Calculated properties

According to HISS, Hg2Zn3STe4 (R3m) (on the lattice of Cd2Zn3STe4) has a computed E_g^dir of 0.802 eV.

According to GW (G₀W₀@HSE06), Ba2Ta2O7 (Imma, orthorhombic) (shear strain of +2.4% between the [001] and [010] directions) has a computed E_g^dir of 5.180 eV.